First-principles data

Ca$_{2}$NiGe (R3m, no. 160)
functional: r²SCAN+rVV10
shear modulus: 14.5 GPa
Young's modulus: 37.9 GPa
Poisson ratio: 0.31
density: 3.27 g/cm³
hydrostatic bulk modulus: 29.3 GPa
universal anisotropy index: 3.6

Ca$_{2}$AgIn$_{8}$ (P4/mmm, no. 123)
functional: r2SCAN
shear modulus: 19.7 GPa
Young's modulus: 51.6 GPa
Poisson ratio: 0.31
density: 6.60 g/cm³
hydrostatic bulk modulus: 45.5 GPa
universal anisotropy index: 0.25